Computed values

Calculations on NaBiHf$_2$O$_6$ (sodium bismuth hafnium oxide) (space group I$\bar{4}$2m) with PBEsol yield a unit cell dimension a of 5.618 angstrom, a unit-cell edge length c of 8.230 angstrom, a density of 8.758 g/cm³ and a mean nearest-neighbour distance of 2.152 angstrom.
With LDA, we obtain for KCuTiN2 (space group P-4m2, #115) ((001) biaxial strain, ε = +1%) a volume of 15.1 A^3/atom.